Q: What does DFT-r2SCAN give for a neutral Rh vacancy in LiRh2Si2 (space group P4/mbm) (30-atom cell, from the pure elements)?
A: The defect formation energy is 2.46 eV.